DFT results

Compound  Symmetry  System  Method  Remark  Result
β-Si$_3$N$_4$  -  silicon-hydrogen pair (Si$_\text{N}$–H$_\text{i}$), on the N site with 3 Si neighbours at a mean 1.73 Å, net spin 0 μB at charge +2 and 1 μB at charge +1, in a metastable form at charge +1  DFT-r2SCAN  one charge is never the lowest (negative U); the pair isn't bound at some charges; this method missed its lab check  (2+/+) level relative to the valence band maximum 2.22 eV; (2+/+) level's depth below the conduction band minimum 2.77 eV
4H-SiC  P6$_3$mc  titanium-oxygen pair (Ti$_\text{Si}$–O$_\text{i}$), 4H polytype, charge -1, spin 1/2, on the quasi-cubic site of Si, about Cs symmetry, nucleus: Ti with 1 O at 1.95 Å and 4 C at 2.03 to 2.08 Å, part of the defect and with the most spin  DFT-HSE06  transition-metal guests' couplings missed their lab check; this charge is never the stable one; sensitive to the k-mesh; much of the isotropic part may be the PAW potential's error; rough, as it's sensitive to the k-mesh; the orbital term is left out, and may be large  principal titanium-47 hyperfine parameter closest to zero -14.9 MHz; principal value of A(⁴⁷Ti) with the second-largest magnitude 15.4 MHz; ⁴⁷Ti hyperfine matrix eigenvalue with the largest absolute value 17.9 MHz; a$_{iso}$^core(⁴⁷Ti) 24.4 MHz
bare Ir(111)  -  gain peak (mostly the C-H stretch of CH bonded to two C and Ru) in the infrared difference spectrum (after less before, reacting groups only, field normal to the surface, 20 cm-1 line width) of the step RuCp2 → Ru(C5H5)* + C5H5*, 1.0 nm² cell  r2SCAN+rVV10  not checked against measurements; the product may have lower forms  per-cell gain in infrared absorption intensity, given as that of one equally tall line 1.9 km/mol
α-SnO  P4/nmm  hafnium at the tin position (HfSn)  DD-RSH-CAM  a charge may not be stable; a further charge may be stable; this method missed its lab check  maximum stable charge state, q$_{max}$ 2 e
low-cristobalite SiO$_2$(101) with 4.9 single silanol groups per square nanometre  -  reaction O-H* + VCp2 → O-V(C5H5)* + CpH (first ligand exchange), 1.63 nm² cell  RPBE//r2SCAN+rVV10  not checked against measurements; a second program differs on some of this step's energies  overall reaction energy, from separated reactants to separated products 1.05 eV; reaction energy to the adsorbed product state, referenced to the separated reactants, before desorption 0.67 eV; energy required to desorb the gaseous product 0.38 eV
polar orthorhombic (Pca21) HfO2 with Y on 12.5% of the cation sites and compensating vacancies on 3.12% of the O sites, with the dopants filling adjacent cation planes in turn, normal to the polar phase's b axis  -  stress-free, Hf28Y4O62 cell  DFT-PBEsol  not checked against measurements  mean optical dielectric constant 4.99
amorphous In-Zn oxide (In:Zn = 5:1)  -  O atom (bonded to 4 In; 3.88 Å from the defect) at interstitial H (charge -1; as a hydroxyl; nearest metals Zn at 2.5 Å, Zn at 2.6 Å, In at 2.7 Å, In at 2.7 Å and In at 2.8 Å)  DFT-r2SCAN  such values missed their lab check; a learned potential made the glass; it may ionize in a larger cell; metals trap two of the electrons, and in HSE06 such forms are almost never as stable as charge +1  nuclear quadrupole coupling constant C_Q of ¹⁷O -1.42 MHz; asymmetry parameter η of the electric field gradient tensor 0.35
InAlP$_2$ (P-4m2) doped with cadmium to 3.4×10²⁰ cm⁻³ (3.12% of the indium sites)  -  ordered alloy, periodic array of neutral dopants, at the undoped r2SCAN lattice, no spin-orbit coupling  DFT-r2SCAN  not checked against measurements  VBM position above E$_F$ 0.131 eV; distance of the Fermi level below the bottom of the conduction band 2.010 eV
reaction of [SiH$_2$(OH)(BH$_3$)]⁻ with HOCl in water to give [SiH$_2$(OH)(OBH$_3$)]⁻ and HCl  -  undissociated molecules at 1 mol/L in pure water, no explicit solvent  ωB97M-V/SMD//B3LYP-D4  checked against only a few measurements; continuum solvation is poor at so high a charge  free-energy change ΔG from reactants to products at 25 °C -392.5 kJ/mol; reaction energy (electronic, no ZPE or thermal corrections) -402.9 kJ/mol
Ni  Fm$\bar{3}$m  in shear on (110) along [001], other stresses relaxed  RPBE  past the first instability in PBEsol  Cauchy shear stress τ under 35% shear deformation 22.1 GPa
AlClI* → AlI* + Cl* step on a η2-CuAl(001) slab with Al/Cu termination, Miller indices referred to axes b < c < a  -  -  harmonic transition-state theory on RPBE//rev-vdW-DF2  -  lg(k$_{fwd}$/s⁻¹) at 200 °C 8.1; lg(k$_{fwd}$/s⁻¹) at 300 °C 8.9; lg(k$_{fwd}$/s⁻¹) at 400 °C 9.5; log₁₀(k_−1/s⁻¹), reverse step, per site with θ = 1 for each reacting adsorbate, T = 300 °C 7.2
Ga3AlP4  P-43m  interstitial Mo, an ordered alloy  r2SCAN with HSE06 band edges  a lower state may be missing; less sure for a partly filled d or f shell  (2+/+) level relative to the valence band maximum 0.47 eV; (2+/+) level's depth below the conduction band minimum 1.81 eV; (+/0) level relative to the valence band maximum 1.04 eV; donor ionization energy (+/0) 1.25 eV
zinc-blende GaAs  F-43m  Si on Ga's site next to a vacancy of Ga, charge -2, Cs symmetry, atom: the defect's Si, with 4 As as neighbours  DFT-r2SCAN  -  Einstein frequency along the stiffest axis (all other atoms fixed) 354 cm⁻¹; middle principal Einstein frequency of the atom with the rest of the lattice held fixed 326 cm⁻¹; Einstein-oscillator wavenumber ν̃_E for one atom vibrating along its axis of smallest force constant in an otherwise rigid lattice 324 cm⁻¹
bare bixbyite Y2O3(111)  -  ligand transfer O* + BF3 → O-BF2* + F*, which hands F to a top Y atom (originally bonded to 5 O), 1.94 nm² cell  RPBE//r2SCAN+rVV10  not checked against measurements; the ligand ends on another atom  product energy with respect to the separated reactants -2.17 eV
polar α-In$_2$Se$_3$-type monolayer Al$_2$Se$_3$ covered with a monolayer of PtSe$_2$  -  1×1 on 1×1 cells, the polar layer strained to fit, the polar layer's dipole towards PtSe2, which lies on its fourfold side  rev-vdW-DF2 with spin-orbit coupling  not checked against measurements  lowest conduction-band energy of PtSe$_2$ referred to the vacuum on the polar-layer side of the heterostructure -6.091 eV
Ni$_2$Al$_3$  P$\bar{3}$m1  titanium-vacancy pair (Ti$_\text{i}$–V$_\text{Ni}$), in a hole beside the vacant site  PBEsol + defect scattering theory  not checked against measurements  Tr(Δρ$_0$)/(3c) (c → 0) 35.2 μΩ cm per at.%
Fe-substituted 2H-WSe$_2$ (P63/mmc, 4.17% of W replaced, N_Fe = 6.7×10²⁰ cm⁻³)  -  bulk layered crystal, periodic array of neutral dopants, at the undoped r2SCAN+rVV10 lattice, lowest competing form, site symmetry mm2  r2SCAN+rVV10  not checked against measurements  energy relative to the preferred form with site symmetry -6m2 0.080 eV; average first-shell distance around iron 2.427 Å; d$_{min}$(Fe–NN) 2.416 Å; longest Fe nearest-neighbor bond length 2.449 Å; distance of Fe from the ideal lattice position 0.11 Å; spin magnetic moment per dopant atom 2 μ_B
gas-phase abstraction W((CH3)3CN)2(N(CH3)2)2 + CH3 → W(CH3C(CH2)(CH3)N)((CH3)3CN)(N(CH3)2)2 + CH4  -  -  ωB97M-V//ωB97X-D3(BJ)  this method missed its lab check on activation energies  activation enthalpy at 298 K relative to the separated reactants on the doublet surface 47.6 kJ/mol
V_O close to the interface in GeO$_2$/Ge(001) model 2  -  1.5 Å into the Ge from interface 1, total charge 0, reaction: Ge-Ge + H2 → Ge-H + H-Ge  HISS + transition-state theory with a kT/h prefactor  one path at one site in one model; the products have a lower arrangement; not checked against measurements  log10 of the ZPE-corrected reverse rate constant in s⁻¹ at 125 °C -5.2; log10 of the ZPE-corrected reverse rate constant in s⁻¹ at 400 °C 2.4
MgAl$_2$O$_4$ spinel  -  vanadium at the magnesium position  DFT-HSE06  this method missed its lab check on levels  zero-phonon line for electron capture in charge state +2 5.05 eV; relaxation energy E$_{rel}$ (electron capture, initial charge +2) 1.49 eV; average phonon energy ⟨ħω⟩ for electron trapping at a defect of charge +2 94 meV; HR factor S, lower limit (e⁻ capture, charge state +2) 15.8; configuration-coordinate crossing-point barrier for electron capture by the +2 charge state 2.13 eV; PL band maximum ħω_max for radiative capture of a CBM electron in charge state +2 3.56 eV
MoP  P-6m2  Rh migration by the vacancy mechanism, on Mo's site, paired with a vacancy of Mo, rich limits set by the pure elements or spontaneous vacancies, ignoring other compounds  RPBE on r2SCAN geometries  the same calculation in r2SCAN missed its lab check; diffusion in real samples may be far faster  Q with thermal equilibrium vacancies (Mo-rich limit) 5.51 eV; Q with thermal equilibrium vacancies (P-rich limit) 4.25 eV
anatase TiO$_2$  -  vanadium at the titanium position, charge -1, spin 1, about C2v symmetry, nucleus: V with 6 O at 1.93 to 2.07 Å, part of the defect and with the most spin  DFT-HSE06  not checked against measurements  ⁵¹V nuclear quadrupole coupling constant (NQCC) 8.90 MHz; η$_Q$ 0.15
V_N near the Si$_3$N$_4$/GaN interface on the polar faces of GaN  -  3.7 Å into the amorphous Si3N4 from interface 2, the N face, (000-1), of GaN against Si3N4, at a site bonded to 3 Si  HISS  one site in one model; shallow levels aren't counted; includes a wider rearrangement of the stack; the carrier is trapped on other atoms nearby  lowest-energy charge state with the Fermi level at the GaN valence band edge 3 e; stable charge state at the CBM of GaN -1 e
rutile SnO2  P42/mnm  Al on Sn's site next to F on O's site, charge +1, spin 1/2, about Cs symmetry, nucleus: F with 2 Sn at 2.18 to 2.19 Å and 1 Al at 2.21 Å, part of the defect, 2.98 Å from the atom with the most spin  DFT-HSE06  in a test radical the isotropic part was over 25% off the all-electron value  principal value of A(¹⁹F) with the smallest magnitude -3.44 MHz; ¹⁹F principal hyperfine coupling constant (intermediate in magnitude) -7.65 MHz; principal fluorine-19 hyperfine coupling of greatest magnitude -8.12 MHz; core-polarization contribution to the isotropic ¹⁹F hyperfine constant 0.78 MHz
near-interface O vacancy with 2 N substituted for 2 O beside it, for amorphous ZrO$_2$ on amorphous Al$_2$O$_3$  -  0.1 Å into the amorphous Al2O3 from interface 1  DFT-r2SCAN  one site in one model; a metastable level in HSE06; involves a charge at which two N have bonded as N2 or its anion; a nearby site is lower; a lower state of another sort isn't counted; includes a wider rearrangement of the stack; the same calculation in HSE06 missed its lab check  +5/+4 CTL referenced to the VBM of amorphous ZrO$_2$ 1.47 eV
Ge(100)(2×1)-F, one F atop each dimer atom  -  etch step (*Ge)2GeF2 + Br(g) → (*Ge)GeBrF2 + *Ge• (Br• breaking the Ge-Ge back bond; once the site has reacted with 1 F2), 1.28 nm² cell  RPBE//r2SCAN+rVV10  not checked against measurements; without the halogen atom's spin-orbit coupling  minimum ΔE$_{rxn}$ over the sites sampled (separated reactants → product) -1.15 eV
Rh  Fm$\bar{3}$m  randomly distributed Ti_Rh substitutional defects, 2.9 per 100 lattice sites  DFT-PBEsol  -  mass per unit volume 12.5 g/cm³; volumetric strain with respect to the ideal crystal with an equal number of sites (error bar of at least 0.5 percentage points) 0.3 %
isolated slab with 6 metal-atom layers built from bulk P21/c ZrO$_2$ in the ($\bar{1}$11) orientation  -  2×1 cell, bare, doped with 2 Y for Zr and 1 O vacancy per 89 Å² cell, dopants in the second cation layer  r2SCAN+rVV10  not checked against measurements; includes a move of the O vacancy to the surface; the k-mesh can miss a band edge  E$_{vac}$ − E$_{VBM}$ at the surface closest to the dopants 6.53 eV; energy from the valence band maximum to the vacuum level at the far face 6.84 eV; electron affinity of the surface near the dopants 2.60 eV; electron affinity (E$_{vac}$ − E$_C$), far face 2.90 eV; computed bandgap energy (counting any surface states) 3.94 eV
diamond (C)  -  magnesium-vacancy complex (MgC–VC), charge -3, spin 1/2, about Ci symmetry, nucleus: C with 3 C at 1.49 to 1.51 Å and 1 Mg at 2.06 Å, 2.75 Å from the atom with the most spin, mean of 2 alike  DFT-HSE06  -  isotropic ¹³C hyperfine coupling constant 70.9 MHz; dipolar part of the ¹³C hyperfine interaction, (A∥ − A$_{iso}$)/2 19.9 MHz; integrated spin magnetization in the atom's Voronoi volume 0.172 electrons; spin-up minus spin-down s occupation in the atom's PAW sphere 0.013 electrons; PAW-sphere p spin population of the atom 0.108 electrons
pristine platinum (111) substrate  -  C atom (in C2H6Si; bonded to 3 H and Si; one of 2 alike) of the adsorbed product of the step SiMe3* → SiMe2* + Me* (earlier: SiMe3(NMe2) dissociates at its bond to NMe2), coverage 0.94 per nm²  r2SCAN+rVV10  the program warned about the relaxation's electronic state; the product may have lower forms  shortest C-H bond distance 1.09 Å; distance from C to its farthest bonded H neighbor 1.10 Å; interatomic distance between bonded C and Si atoms 1.88 Å; Δz above the uppermost heavy atom of the adsorbate-free surface 3.1 Å
GaN  -  scandium-vacancy pair (ScGa–VN), charge +2, spin 1/2, about Cs symmetry, nucleus: Sc with 3 N at 2.02 to 2.05 Å, part of the defect and with the most spin  PBEsol on HSE06 geometries  -  integrated spin magnetization in the atom's Voronoi volume 0.184 electrons
monoclinic ZrO$_2$  P2$_1$/c  magnesium-silicon pair (MgZr–SiZr), charge -2  DFT-r2SCAN  -  Bader charge of one O atom 3.0 Å from the defect center -1.38 e; Bader charge of one Zr atom 3.2 Å from the defect center 2.64 e; Bader charge of one O atom 3.2 Å from the defect center -1.30 e; Bader charge of one O atom 3.6 Å from the defect center -1.38 e; Bader charge of one Zr atom 3.8 Å from the defect center 2.63 e; Bader charge of one O atom 4.0 Å from the defect center -1.29 e